- alpha-manganese(IV) oxide (100): r2SCAN+U surface energy 1.02 J m⁻²
- ordered BaGe0.5Si0.5P2 (space group Fddd, no. 70): DFT-r2SCAN average volume per atom 25.9 Å³ per atom
- Li-Pm-Tl-Al compound Li4Pm2TlAl (space group R-3m, no. 166), (10-14)-oriented surface: DFT-r2SCAN work function 2.74 eV
- Cu2ZrGeO6 (space group P1, no. 1): DFT-r2SCAN calculated density 5.86 g/cc, energy above the lowest-energy combination of other phases 164 meV/atom, cohesive energy E_c 5.27 eV/atom
- Fe-Co compound Fe3Co (space group P4/mmm, no. 123): DFT-r2SCAN net spin moment 2.44 μB/atom; vs observed: Fe3Co (phase not stated): saturation moment per atom 2.5 μB (approximate peak value of Fe-Co alloys near this composition)
- calcium aluminum tantalum sulfide (CaAl2TaS6) (space group P2/m, no. 10): r2SCAN+rVV10 largest local moment 0.37 Bohr magnetons, net magnetization 0.00 T, E(lowest non-FM order) − E(FM) -11 meV per magnetic atom
- lead ruthenium oxide (Pb3Ru2O8) (space group C2, no. 5): DFT-r2SCAN (remark: the magnetic order is undecided) net spin moment 0.00 μB/atom
- Li2FeF4 (space group I4/mmm): r2SCAN+U average volume per atom 12.4 Å³ per atom
- SiAs9 (space group C2/m): DFT-r2SCAN high-frequency dielectric constant ε_∞ (r2SCAN) 4.68
- MnSn(OH)6 (space group R-3, no. 148): r2SCAN+rVV10 incompressibility 80 GPa
- Fe5SiB2 (space group I4/mcm), (001) surface: DFT-r2SCAN work function 4.69 eV
- lithium lanthanum iron arsenide (Li2LaFe4As4) (space group I4/mmm, no. 139): DFT-r2SCAN net spin moment 0.00 μB/atom
- chromium(III) vanadate-III: r2SCAN+U calculated density 4.01 g/cc, energy above the lowest-energy combination of other phases -6 meV/atom
- Fe-Zn compound Fe6Zn (space group R-3m, no. 166): DFT-r2SCAN (remark: the magnetic order is undecided) largest local moment 2.95 Bohr magnetons, net magnetization 2.26 T, unsigned degree of spin polarisation at E_F 61 %, E(lowest non-FM order) − E(FM) 4 meV per magnetic atom
- HfCo2 (space group P63/mmc): DFT-r2SCAN calculated density 12.03 g/cc, energy above the lowest-energy combination of other phases 45 meV/atom, cohesive energy E_c 5.52 eV/atom, total density of states (TDOS) at E_F 0.87 per eV per atom
- FePd2ZnAs (space group P4/nmm): DFT-r2SCAN calculated density 8.90 g/cc, energy above the lowest-energy combination of other phases 89 meV/atom, cohesive energy E_c 3.74 eV/atom, total density of states (TDOS) at E_F 0.28 per eV per atom
- hafnium sulfide (Hf3S5) (space group C2/c, no. 15): r2SCAN+rVV10 E_f -1.76 eV/atom
- LiAsSe2 (space group Pc, no. 7): r2SCAN+rVV10 calculated density 4.57 g/cc, cohesive energy E_c 3.16 eV/atom
- iron molybdenum oxide (Fe2MoO6) (space group P2_1/c, no. 14): r2SCAN+U rigidity modulus 31 GPa, modulus of elasticity 83 GPa
- NiCoVO5 (space group C2/c): r2SCAN+U calculated density 4.40 g/cc
- strontium indium rhodium oxide (SrInRhO4) (space group P2/c, no. 13): DFT-r2SCAN average volume per atom 14.6 Å³ per atom
- Mn-Ni compound Mn3Ni (space group P6_3/mmc, no. 194): DFT-r2SCAN net spin moment 0.89 μB/atom
- zirconium titanium niobium nitride (ZrTi2Nb2N5) (space group P-6m2, no. 187): DFT-r2SCAN rigidity modulus 197 GPa, modulus of elasticity 484 GPa
- Fe3O4(OH)·2H2O (space group Cc, no. 9): r2SCAN+U+rVV10 rigidity modulus 56 GPa, modulus of elasticity 144 GPa